First-principles data

| crystal | symmetry | case | method | remark | magnetic moment [μB/atom] |
|---|---|---|---|---|---|
| NdS | Fm-3m | +2.4% uniaxial strain along [001] | PBEsol+U | doubtful: the cell isn't fully relaxed | 1.78 |
| BiMn₂PO₆ | R3m, #160 | - | PBE | - | 0.80 |
| Fe₂RhCo | Cmmm, #65 | biaxially strained by +1.5% in the (100) plane, cell otherwise fixed | PBEsol | - | 2.12 |
| ZnVO₃ | Cmcm, #63 | - | r2SCAN | - | 0.20 |